Simulation summary

tetragonal scheelite BiVO4, +3% biaxial strain in the (110) plane
functional: PBEsol
calculated smallest direct gap: 2.243 eV

O2 Rb2 Zn1 (Ibam), on the lattice of K2ZnO2
functional: PBEsol
calculated smallest direct gap: 2.497 eV

O2 Rb1 Tl1 (R3m), on the lattice of KTlO2
functional: DD-RSH-CAM
calculated smallest direct gap: 3.265 eV

Ca2 O8 Sn3 (C2/m), at 15 GPa
functional: SOGGA11-X
calculated smallest direct gap: 7.222 eV